Computed values

## monoclinic (P21/c) Hf0.5Zr0.5O2 with Si on 6.25% of the cation sites, clamped to the polar phase's (001) plane at +3% biaxial strain, in its own lowest orientation, one quasi-random Hf15Zr15Si2O64 cell
r²SCAN+rVV10 results
average effective coordination number of Si: 4.0
mean bond length around Si: 1.670 Å
average effective coordination number of Hf: 6.4
mean bond length around Hf: 2.125 Å
average effective coordination number of Zr: 6.4
mean bond length around Zr: 2.140 Å

## a-BN with sp² hybridization, one NH3 molecule, at one supercell's bottleneck, ringed by 8 B and 8 N atoms and centred 2.24 Å from the nearest atom of the empty host, with a closest H–N contact of 2.07 Å
transition-state theory on r²SCAN+rVV10 results
remark: not checked against measurements; the glass is a bond-switching model; for the intact gas, which may also react with the glass; a lower path may be missing; uncertain by an order of magnitude or more; a real film may be far more permeable
log10 of that cell's dilute-gas permeability in mol/(m s Pa) at 200 °C: -32.0
log10 of that cell's dilute-gas permeability in mol/(m s Pa) at 400 °C: -27.2